tetragonal Ti₂ReB₂ (space group P4/mbm), (201) surface
functional: DFT-r2SCAN
surface energy per unit area: 3.4 J m-2